First-principles data

Task: estimate the r2SCAN-D4//PBE0-D3(BJ) result for the gas-phase reaction BH2F → BHF + H (remark: not checked against measurements).
Answer: bond dissociation enthalpy, ΔH_298 416.4 kJ/mol

Task: estimate the HSE06 ΔSCF on r2SCAN geometries result for an O atom (neighbours Zn at 1.87 Å (which has 4 O), In at 2.04 Å (5 O), In at 2.12 Å (5 O)) in a-InGaZnO (In:Ga:Zn = 4:2:3) (melt-quench model no. 6, without defects) (remark: not checked against measurements; a learned potential made the glass).
Answer: O 1s binding energy relative to the average for oxygen in the defect-free film -0.38 eV

Q: What does RPBE-D3//r2SCAN+rVV10 give for SiH4 on C(100)-(2×1):H with one H per dimer carbon (adsorbed without dissociation, 0.99/nm²) (remark: not checked against measurements)?
A: The E_ads (negative for stable adsorption) is -0.16 eV.

Task: estimate the RPBE//rev-vdW-DF2 result for the CH2CHCHCHCHCH ring adsorbed on Co(0001) (remark: the same calculation in rev-vdW-DF2 missed its lab check).
Answer: ΔE_form (ref. CH4(g) and H2(g)) 7.31 eV

Task: estimate the DD-PBE0 on HSE06 geometries result for Cu incorporated on the Ti sublattice (CuTi) in rutile titanium dioxide (P4_2/mnm) (charge 0, spin 3/2, about C1 symmetry, nucleus: Ti with 6 O at 1.81 to 2.14 Å, 3.06 Å from the atom with the most spin) (remark: not checked against measurements; a lower, rearranged state exists; the sign means little, as η is near 1).
Answer: e²qQ/h of ⁴⁷Ti -22.5 MHz

Q: What does r2SCAN on HSE06 geometries give for interstitial Fe in alpha-Al2O3 (R-3c) (charge 0, spin 1, about S6 symmetry, nucleus: Al with 6 O at 1.85 to 1.98 Å, 2.79 Å from the atom with the most spin, mean of 6 alike) (remark: the isotropic part lacks core polarization)?
A: The isotropic component of the aluminum-27 hyperfine interaction is -1.18 MHz and the ²⁷Al anisotropic hyperfine constant b (A∥ = a + 2b) is 0.86 MHz.

Q: What does HSE06 hybrid DFT give for H_O in a-InZnO (In:Zn = 1:2) (averaged over 6 sites with In2Zn2 surroundings) (remark: a learned potential made the glass; not checked against measurements; leaves out levels buried in the valence band; some of its traps are shallow in r2SCAN, and may ionise in a larger cell)?
A: The occupied KS defect level relative to the CBM, charge state -1 is -0.08 eV.

Task: estimate the HSE06 hybrid DFT result for the H-C pair (H_i–C_Si) in alpha-quartz silica (P3_221) (lowest-energy structure taken separately for each charge) (remark: not checked against measurements).
Answer: minimum principal component of the elastic dipole tensor, charge state +1, Fermi level at the valence band maximum (positive for expansion) -7.8 eV, intermediate principal value of the elastic dipole tensor (positive = expansive) for charge state +1, Fermi level at the VBM -6.3 eV and largest principal value of the elastic dipole tensor in charge state +1 with the Fermi level at the VBM (positive for lattice expansion) 3.0 eV

Q: What does r2SCAN+rVV10 give for the reaction Si-CH3 + HF → Si-F + CH4 of one molecule with one Si-CH3 bond in porous OSG (SiCOH) with CH3/Si = 2/3 (Si27C18O45H54 cell) (for one representative 1.84 Å Si–C bond, attacked Si coordinated by 3 O and 1 C, leaving C by 3 H and 1 Si, at 111°, 111° and 111° to the breaking bond) (remark: barely checked against measurements; the glass is a bond-switching model; probably about 0.2 eV too low, to judge by coupled cluster on molecules)?
A: The saddle-point energy (isolated molecule + pristine glass taken as zero) is 1.40 eV and the activation barrier ΔE‡ referenced to the molecule's most stable precursor state at the bond is 1.74 eV.

Task: estimate the rev-vdW-DF2//r2SCAN+rVV10 result for acetylacetone (enol) adsorbed on hydroxylated monoclinic HfO2(-111), with 2.3 terminal OH and 2.3 bridging OH per nm² (coverage 0.76 per nm², reacted: split into C5H7O2 (on Hf) and H (on O), 1 O-H bond opened) (remark: not checked against measurements; other products may be lower).
Answer: reactive chemisorption energy, gas-phase reference (negative = exothermic) -1.68 eV

Q: What does r2SCAN-D4//PBE0-D3(BJ) give for the gas-phase reaction Si(vinyl)(OMe)3 → SiH(OMe)3 + C2H2 (remark: not checked against measurements)?
A: The ΔH‡_298K for a single step is 363.1 kJ/mol.

Task: estimate the vdW-DF2 result for ClF3 adsorbed on a bare CoSi2(111) slab with a Si-Co-Si surface trilayer (coverage 0.91 per nm², reacted: split into Cl (on Si) and 3 × F (on Si), 3 Cl-F bonds opened) (remark: not checked against measurements; the slab relaxes otherwise than in r2SCAN+rVV10; distant slab atoms move, so it may depend on the cell's size).
Answer: reactive chemisorption energy, gas-phase reference (negative = exothermic) -11.63 eV

Q: What does rev-vdW-DF2 give for CCHCHC adsorbed on the Si-terminated NbSi2(10-12) surface (remark: this method missed its lab check)?
A: The ΔE_form (ref. CH4(g) and H2(g)) is 4.20 eV.

Task: estimate the HSE06 hybrid DFT result for As at an interstitial site (As_i) in 1T-hafnium disulfide (μ_i = μ_i(pure element) for every species) (remark: a lower state may be missing; the guest may have taken a host atom's site; not converged with the cell's size; not checked against measurements).
Answer: defect formation energy at mid-gap 1.44 eV, defect charge state q (E_F at midgap) 3 e and E_f(q = +3, E_F = E_VBM) -1.31 eV

Q: What does r2SCAN-D4//ωB97X-D3(BJ) give for gaseous RuCl2 (name: ruthenium dichloride) (remark: not checked against measurements)?
A: The vertical IE is 9.69 eV, the adiabatic ionization energy is 9.43 eV, the vertical electron affinity (VEA) is 2.42 eV, the adiabatic electron affinity E_ea is 2.47 eV and the vertical photodetachment energy of the anion is 2.55 eV.

Task: estimate the r2SCAN with semicore states result for an In atom (bonded to 6 O at 2.12 to 2.34 Å) in amorphous In2O3 (melt-quench model no. 3, without defects) (remark: such values missed their lab check, which had only other elements; a learned potential made the glass).
Answer: ¹¹⁵In quadrupolar coupling constant C_Q 205 MHz

Task: estimate the one-shot HSE06 on r2SCAN+rVV10 orbitals and geometries result for a free-standing Hf0.5Zr0.5O2 slab (parent phase: polar orthorhombic Pca21, orientation: (010), cation layers: 6) (-1.5% in-plane biaxial strain, no adsorbates, polar axis along [001], Hf and Zr on alternating planes) (remark: this method missed its lab check; the k-mesh can miss a band edge).
Answer: ionisation energy from the bulk band edge (mean of both faces) 8.35 eV

Q: What does rev-vdW-DF2//r2SCAN+rVV10 give for the reaction HfCl4 → HfCl3* + Cl* at a full inhibitor layer of methanesulfonic acid (bound by MeSO3H → CH3SO3* + ½ H2; 5.4 per nm²) on clean Cu(111) (1.48 nm² supercell) (remark: not checked against measurements; an inhibitor lifts off the surface, over an unknown barrier; from a constrained structure, not a true saddle; includes a rearrangement of the surface; the inhibitors move aside, over an unknown barrier; the reference layer relaxed to a lower form; the top may be a constrained point on the way into the layer)?
A: The transition-state level, with the zero of energy at the separated reactants is -0.54 eV and the change in transition-state energy due to the inhibitor (inhibited − uninhibited, most favorable site on each) is 0.10 eV.

Task: estimate the r2SCAN meta-GGA result for an O atom (bonded to 2 In and 2 Zn; 3.36 Å from the defect) at interstitial H (charge +1; as a hydroxyl; nearest metals Zn at 2.4 Å, In at 2.7 Å, In at 2.7 Å, Zn at 2.8 Å and In at 2.9 Å) in a-In-Zn-O (cation ratio In:Zn = 2:1) (remark: such values missed their lab check; a learned potential made the glass; includes a lasting rearrangement of the glass).
Answer: ¹⁷O C_Q -3.32 MHz and quadrupolar asymmetry 0.19

Q: What does LAK on r2SCAN geometries give for an O atom (bonded to 3 In and 1 Zn; 3.07 Å from the defect) (the 2nd highest in coupling of 3 such) at interstitial H (charge -1; as a hydroxyl; nearest metals Zn at 2.3 Å, Zn at 2.5 Å, In at 2.6 Å, In at 2.6 Å and In at 2.9 Å) in a-InGaZnO (In:Ga:Zn = 3:1:2) (remark: such values missed their lab check; a learned potential made the glass; it may ionize in a larger cell; metals trap two of the electrons, and in HSE06 such forms are almost never as stable as charge +1)?
A: The ¹⁷O C_Q is 2.01 MHz.

Q: What does ωB97M-V//ωB97X-D3(BJ) give for the gas-phase dissociation GaCl3(NCMe) → GaCl2(NCMe) + Cl (NCMe: acetonitrile) (remark: not checked against measurements)?
A: The BDE at 0 K is 4.43 eV.

Q: What does ωB97M-V//ωB97X-D3(BJ) give for the gas-phase dissociative ionization e⁻ + SiMe3(OEt) → SiMe2(OEt)⁺ + CH3 + 2 e⁻ (remark: not checked against measurements)?
A: The reaction threshold energy from thermochemistry at 0 K is 9.81 eV.

Q: What does ωB97M-V/SMD//B3LYP-D4 with 12 explicit outer waters plus a DLPNO-CCSD(T) correction found without them give for [Ga(H2O)6]³⁺ + H2PO2⁻ ⇌ [Ga(H2PO2)(H2O)5]²⁺ + H2O in water (ligand, in any protonation state: hypophosphite) (remark: the same calculation in ωB97M-V/SMD missed its lab check; the method's mean absolute error on like measurements is 2.3 log units)?
A: The log10 of the complex formation constant at 25 °C is 4.8.

Task: estimate the r2SCAN on HSE06 geometries result for a silicon–oxygen divacancy (VSi–VO) in zircon-type hafnium silicate (charge -3, spin 1/2, about Cs symmetry, nucleus: O with 1 Si at 1.62 Å and 2 Hf at 2.14 to 2.24 Å, 2.14 Å from the atom with the most spin).
Answer: net spin within the atom's Voronoi cell 0.018 electrons

Task: estimate the RPBE at r2SCAN's lattice result for the Te-N pair (TeSi–NSi) in diamond cubic silicon (Fd-3m) (charge +1, C3v symmetry, local vibrational mode: the only one, 2-fold degenerate).
Answer: harmonic wavenumber for a supercell of 64 lattice sites with single-k-point sampling 672 cm⁻¹

Q: What does HSE06 hybrid DFT give for the H-vacancy pair (H_i–Va_N) in beta-silicon nitride (P6_3/m) (charge -3, spin 1/2, on the N site with 3 Si at a mean 1.74 Å, about Cs symmetry, nucleus: N with 3 Si at 1.68 to 2.06 Å, 2.06 Å from the atom with the most spin)?
A: The smallest-magnitude principal value of the ¹⁴N hyperfine tensor is 36.8 MHz, the ¹⁴N principal hyperfine coupling constant (middle by magnitude) is 36.9 MHz, the largest-magnitude principal component of the nitrogen-14 hyperfine interaction is 42.4 MHz and the core-polarization contribution to the ¹⁴N isotropic hyperfine coupling constant is -1.14 MHz.

Task: estimate the PBE0-D3(BJ) result for gaseous WCl4(OH)2.
Answer: minimum W-Cl distance from the central atom to a ligand 2.274 Å, longest W–Cl distance from central atom to ligand 2.386 Å, W-L bond length (L bound through O) 1.841 Å, intrinsic atomic orbital (IAO) charge of the central W atom 1.64 e and central-atom W charge from Bader charge analysis 2.86 e

Q: What does scalar-relativistic PBE0 give for an isolated neutral Tc–Cs atom pair (collision: head-on, energy: CM frame, electronic state: lowest found) (remark: not checked against measurements)?
A: The distance of closest approach at 1000 eV is 0.716 Å and the distance of closest approach at 3000 eV is 0.515 Å.

Task: estimate the HSE06 (relaxed in HSE06) result for interstitial O in amorphous InGaZnO4 (cooled at 270 K/ps) (at a site where it rests at charge 0 as a peroxide ion, with O bonded to Zn at 1.91 Å, Zn at 1.98 Å, and O bonded to Ga at 1.91 Å, Zn at 2.16 Å) (remark: a learned potential made the glass; not checked against measurements, and a related check on crystals missed; the RPA puts such levels lower in energy; one site in one model).
Answer: E_CBM - E(0/2−) 1.07 eV

Task: estimate the r2SCAN meta-GGA result for an extra Co atom in amorphous GeSe2 (charge +1, mean over cells) (remark: a learned potential made the glass; the guest binds to a flaw of the glass in some cells).
Answer: q_Bader(Co) at the starting point of migration 0.55 e, total spin moment at the initial state (IS) of the hop 2 Bohr magnetons, first-neighbor distance of Co at the starting point of the migration path 2.37 Å and E_strain of the glass (initial state of migration) 0.89 eV

Task: estimate the ωB97M-V//r2SCAN+rVV10 result for HfCp(NMe2)3 adsorbed on a free monolayer of MoS2 (adsorbed without dissociation, 0.72/nm²) (remark: not checked against measurements).
Answer: E_ads (negative for stable adsorption) -0.91 eV

Q: What does r2SCAN meta-GGA give for interstitial Si in 4H-SiC (P63mc) (4H polytype, charge -2, C1 symmetry, atom: the defect's Si, with 2 C and 4 Si as neighbours) (remark: further local modes may be missing)?
A: The on-site IFC along the stiffest principal axis (rest of the lattice fixed) is 40.1 eV/Å², the middle eigenvalue of the on-site force-constant matrix with all other atoms held fixed is 27.3 eV/Å² and the self-force constant along the softest principal axis with the rest of the lattice frozen is 13.3 eV/Å².